Calculated properties

formula  symmetry  case  theory  valence band maximum below the vacuum level [eV]  experiment
GaN (10-10) surface  -  11.0-Å-thick slab  revPBE+D3(BJ)  5.57  GaN (P63mc): ionisation energy 7.5 eV (p-type; sum of electron affinity and band gap)
monoclinic InS  C2/m  isolated sheet, number of layers: 1  PBEsol+D3(BJ)  5.80  -